TaF5 adsorbed on fluorinated monoclinic HfO2(-111), with 18.3 F per nm² (coverage 0.76 per nm², intact) was studied in r²SCAN+rVV10 (remark: the surface is metastable, as it has a lower form; a bond of the surface opens), where its shortest bond length between an F atom of the adsorbate and an Hf atom of the surface equals 2.14 Å, its shortest bond length between an Ta atom of the adsorbate and an F atom of the surface equals 1.98 Å and its largest change in Ta–F bond distance upon adsorption equals 0.192 Å.